First-principles data

Crystal	Case	Functional	Remark	Energy above the monoclinic bulk (space group P21/c), with H2O referenced to the free molecule at 0 K [meV per cation]	Energy of the uncleaved crystal above the bulk monoclinic phase (space group P21/c) [meV per cation]
free-standing ZrO2 slab (parent phase: antipolar orthorhombic Pbca, orientation: (100), cation layers: 6)	top and bottom surfaces each with 1 H2O added per 27 Å², Miller indices of the 10.1 × 5.3 × 5.1 Å cell	HSE06 on r2SCAN+rVV10 geometries	not checked against measurements	266.3	55.1